DFT results

With r2SCAN + spin-orbit coupling, we obtain for A15 V3As (Pm-3n) (r2SCAN structure) a G/A (ballistic) across (001) of 0.296 ×10¹⁵ S/m², a G/A (ballistic) across (110) of 0.305 ×10¹⁵ S/m² and a G/A (ballistic) across (111) of 0.312 ×10¹⁵ S/m². Calculations on PtGe2 (Pnnm) (r2SCAN structure, axes c < a < b) with PBEsol yield a G/A (ballistic) across (111) of 0.447 ×10¹⁵ S/m². With PBEsol, we obtain for Ba₇Al₄Ge₉ (Fmm2) (r²SCAN meta-GGA geometry, axes labelled b, a, c from longest to shortest) a G/A (ballistic) across (001) of 0.185 ×10¹⁵ S/m², a G/A (ballistic) across (100) of 0.0782 ×10¹⁵ S/m², a G/A (ballistic) across (010) of 0.0857 ×10¹⁵ S/m², a G/A (ballistic) across (110) of 0.0837 ×10¹⁵ S/m², a G/A (ballistic) across (101) of 0.153 ×10¹⁵ S/m² and a G/A (ballistic) across (011) of 0.178 ×10¹⁵ S/m². Calculations on YAuGe (P63mc) (r2SCAN structure) with r2SCAN yield a G/A (ballistic) across (0001) of 0.0345 ×10¹⁵ S/m², a G/A (ballistic) across (10-10) of 0.0633 ×10¹⁵ S/m², a G/A (ballistic) across (11-20) of 0.0636 ×10¹⁵ S/m² and a G/A (ballistic) across (10-11) of 0.0587 ×10¹⁵ S/m². With TASK, we obtain for hexagonal HfRuP (remark: not checked against measurements; the lattice has imaginary phonons at 295 K in one or more functionals) a G/A (ballistic) across (0001) of 0.688 ×10¹⁵ S/m², a G/A (ballistic) across (10-10) of 0.269 ×10¹⁵ S/m², a G/A (ballistic) across (11-20) of 0.270 ×10¹⁵ S/m², a G/A (ballistic) across (10-11) of 0.605 ×10¹⁵ S/m² and an average Sharvin conductance per unit area over all plane orientations of 0.451 ×10¹⁵ S/m². Calculations on Nb₅Ge₃ (P6₃/mcm) (crystal structure from r2SCAN) with r2SCAN yield a G/A (ballistic) across (0001) of 0.314 ×10¹⁵ S/m², a G/A (ballistic) across (10-10) of 0.231 ×10¹⁵ S/m², a G/A (ballistic) across (11-20) of 0.232 ×10¹⁵ S/m² and a G/A (ballistic) across (10-11) of 0.295 ×10¹⁵ S/m². Calculations on NbPtSi (Pnma) (r2SCAN structure, axes b < a < c) with HSE06 yield a G/A (ballistic) across (111) of 0.365 ×10¹⁵ S/m². With LAK, we obtain for γ-titanium aluminide (P4/mmm) (remark: not checked against measurements) a G/A (ballistic) across (001) of 0.720 ×10¹⁵ S/m², a G/A (ballistic) across (100) of 0.824 ×10¹⁵ S/m², a G/A (ballistic) across (110) of 0.837 ×10¹⁵ S/m², a G/A (ballistic) across (101) of 0.829 ×10¹⁵ S/m², a G/A (ballistic) across (111) of 0.844 ×10¹⁵ S/m² and an average Sharvin conductance per unit area over all plane orientations of 0.819 ×10¹⁵ S/m². With r2SCAN + spin-orbit coupling, we obtain for tetragonal PdBi₂ (crystal structure from r2SCAN) (remark: without dispersion, so weakly bound layers or chains may lie too far apart; the lattice has imaginary phonons at 295 K in one or more functionals) a G/A (ballistic) across (001) of 0.388 ×10¹⁵ S/m², a G/A (ballistic) across (100) of 0.479 ×10¹⁵ S/m², a G/A (ballistic) across (110) of 0.517 ×10¹⁵ S/m², a G/A (ballistic) across (101) of 0.483 ×10¹⁵ S/m² and a G/A (ballistic) across (111) of 0.517 ×10¹⁵ S/m². With r2SCAN, we obtain for Li2AuIn (F-43m) (r2SCAN structure) a G/A (ballistic) across (001) of 0.772 ×10¹⁵ S/m², a G/A (ballistic) across (110) of 0.751 ×10¹⁵ S/m² and a G/A (ballistic) across (111) of 0.767 ×10¹⁵ S/m². With r2SCAN, we obtain for Ti5Si3 (P63/mcm) (r2SCAN structure) a G/A (ballistic) across (0001) of 0.398 ×10¹⁵ S/m², a G/A (ballistic) across (10-10) of 0.281 ×10¹⁵ S/m², a G/A (ballistic) across (11-20) of 0.279 ×10¹⁵ S/m² and a G/A (ballistic) across (10-11) of 0.375 ×10¹⁵ S/m². Calculations on Li₂RhAl (F-43m) with TASK (remark: not checked against measurements) yield a G/A (ballistic) across (001) of 0.794 ×10¹⁵ S/m², a G/A (ballistic) across (110) of 0.747 ×10¹⁵ S/m², a G/A (ballistic) across (111) of 0.757 ×10¹⁵ S/m² and an average Sharvin conductance per unit area over all plane orientations of 0.769 ×10¹⁵ S/m². With LAK, we obtain for Y₃Os (Pnma) (r²SCAN meta-GGA geometry, axes labelled b, a, c from longest to shortest) a G/A (ballistic) across (111) of 0.230 ×10¹⁵ S/m². Calculations on ZrTi₂Ni₉ (R-3m) (crystal structure from r2SCAN) with r2SCAN + spin-orbit coupling yield a G/A (ballistic) across (0001) of 0.211 ×10¹⁵ S/m², a G/A (ballistic) across (10-10) of 0.132 ×10¹⁵ S/m², a G/A (ballistic) across (11-20) of 0.128 ×10¹⁵ S/m² and a G/A (ballistic) across (10-11) of 0.138 ×10¹⁵ S/m². Calculations on K₃Hg₁₁ (Immm) (r2SCAN-optimized geometry with lattice parameters a < b < c) with LAK yield a G/A (ballistic) across (111) of 0.253 ×10¹⁵ S/m². With PBEsol, we obtain for Ca5Cu2Cd (I4/mcm) (r2SCAN structure) a G/A (ballistic) across (001) of 0.281 ×10¹⁵ S/m², a G/A (ballistic) across (100) of 0.362 ×10¹⁵ S/m², a G/A (ballistic) across (110) of 0.360 ×10¹⁵ S/m², a G/A (ballistic) across (101) of 0.348 ×10¹⁵ S/m² and a G/A (ballistic) across (111) of 0.358 ×10¹⁵ S/m². With HSE06, we obtain for CaMgPd (Pnma) (r2SCAN-optimized geometry with lattice parameters b < a < c) a G/A (ballistic) across (111) of 0.507 ×10¹⁵ S/m². With r2SCAN + spin-orbit coupling, we obtain for Hf₂Ni (I4/mcm) (crystal structure from r2SCAN) a G/A (ballistic) across (001) of 0.218 ×10¹⁵ S/m², a G/A (ballistic) across (100) of 0.183 ×10¹⁵ S/m², a G/A (ballistic) across (110) of 0.172 ×10¹⁵ S/m², a G/A (ballistic) across (101) of 0.209 ×10¹⁵ S/m² and a G/A (ballistic) across (111) of 0.200 ×10¹⁵ S/m². With PBEsol, we obtain for Li3Zn2Sn4 (P63/mmc) (r2SCAN structure) a G/A (ballistic) across (0001) of 0.179 ×10¹⁵ S/m², a G/A (ballistic) across (10-10) of 0.263 ×10¹⁵ S/m², a G/A (ballistic) across (11-20) of 0.259 ×10¹⁵ S/m² and a G/A (ballistic) across (10-11) of 0.260 ×10¹⁵ S/m². Calculations on ZrMoSi (Pnma) (r2SCAN-optimized geometry with lattice parameters b < a < c) with r2SCAN yield a G/A (ballistic) across (111) of 0.324 ×10¹⁵ S/m². Calculations on SrSn₃ (R-3m) (crystal structure from r2SCAN) with r2SCAN yield a G/A (ballistic) across (0001) of 0.280 ×10¹⁵ S/m², a G/A (ballistic) across (10-10) of 0.258 ×10¹⁵ S/m², a G/A (ballistic) across (11-20) of 0.263 ×10¹⁵ S/m² and a G/A (ballistic) across (10-11) of 0.259 ×10¹⁵ S/m². With r2SCAN, we obtain for hexagonal magnesium diboride (remark: not checked against measurements) a G/A (ballistic) across (0001) of 0.686 ×10¹⁵ S/m², a G/A (ballistic) across (10-10) of 0.839 ×10¹⁵ S/m², a G/A (ballistic) across (11-20) of 0.842 ×10¹⁵ S/m², a G/A (ballistic) across (10-11) of 0.805 ×10¹⁵ S/m² and an average Sharvin conductance per unit area over all plane orientations of 0.809 ×10¹⁵ S/m². Calculations on Ta2Be (I4/mcm) (r2SCAN structure) with r2SCAN yield a G/A (ballistic) across (001) of 0.719 ×10¹⁵ S/m², a G/A (ballistic) across (100) of 0.548 ×10¹⁵ S/m², a G/A (ballistic) across (110) of 0.571 ×10¹⁵ S/m², a G/A (ballistic) across (101) of 0.686 ×10¹⁵ S/m² and a G/A (ballistic) across (111) of 0.664 ×10¹⁵ S/m². With r2SCAN, we obtain for FeSi-type AuBe (crystal structure from r2SCAN) a G/A (ballistic) across (001) of 0.547 ×10¹⁵ S/m², a G/A (ballistic) across (110) of 0.546 ×10¹⁵ S/m² and a G/A (ballistic) across (111) of 0.557 ×10¹⁵ S/m². Calculations on barium (Ba) (Im-3m) (crystal structure from r2SCAN) with PBEsol (remark: the structure isn't fully relaxed) yield a G/A (ballistic) across (001) of 0.267 ×10¹⁵ S/m², a G/A (ballistic) across (110) of 0.275 ×10¹⁵ S/m² and a G/A (ballistic) across (111) of 0.277 ×10¹⁵ S/m². Calculations on BaNi₂Al₉ (P6/mmm) (crystal structure from r2SCAN) with LAK yield a G/A (ballistic) across (0001) of 0.424 ×10¹⁵ S/m², a G/A (ballistic) across (10-10) of 0.370 ×10¹⁵ S/m², a G/A (ballistic) across (11-20) of 0.371 ×10¹⁵ S/m² and a G/A (ballistic) across (10-11) of 0.417 ×10¹⁵ S/m². Calculations on La2B3Br (P-6m2) (r2SCAN structure) with HSE06 yield a G/A (ballistic) across (0001) of 0.144 ×10¹⁵ S/m², a G/A (ballistic) across (10-10) of 0.161 ×10¹⁵ S/m², a G/A (ballistic) across (11-20) of 0.160 ×10¹⁵ S/m² and a G/A (ballistic) across (10-11) of 0.165 ×10¹⁵ S/m². Calculations on LiIr (P-6m2) (crystal structure from r2SCAN) with r2SCAN + spin-orbit coupling yield a G/A (ballistic) across (0001) of 0.0983 ×10¹⁵ S/m², a G/A (ballistic) across (10-10) of 0.934 ×10¹⁵ S/m², a G/A (ballistic) across (11-20) of 0.952 ×10¹⁵ S/m² and a G/A (ballistic) across (10-11) of 0.828 ×10¹⁵ S/m². With PBEsol, we obtain for Re₂C (P6₃/mmc) (remark: not checked against measurements) a G/A (ballistic) across (0001) of 0.922 ×10¹⁵ S/m², a G/A (ballistic) across (10-10) of 0.514 ×10¹⁵ S/m², a G/A (ballistic) across (11-20) of 0.511 ×10¹⁵ S/m², a G/A (ballistic) across (10-11) of 0.576 ×10¹⁵ S/m² and an average Sharvin conductance per unit area over all plane orientations of 0.696 ×10¹⁵ S/m². Calculations on niobium tin carbide MAX phase (crystal structure from r2SCAN) with HSE06 yield a G/A (ballistic) across (0001) of 0.455 ×10¹⁵ S/m², a G/A (ballistic) across (10-10) of 0.704 ×10¹⁵ S/m², a G/A (ballistic) across (11-20) of 0.691 ×10¹⁵ S/m² and a G/A (ballistic) across (10-11) of 0.697 ×10¹⁵ S/m². With LAK, we obtain for Mo2OsB2 (Pnnm) (r2SCAN structure, axes c < a < b) a G/A (ballistic) across (111) of 0.692 ×10¹⁵ S/m². With PBEsol, we obtain for W₃CoB₃ (Cmcm) (r2SCAN-optimized geometry with lattice parameters a < b < c) a G/A (ballistic) across (111) of 0.437 ×10¹⁵ S/m².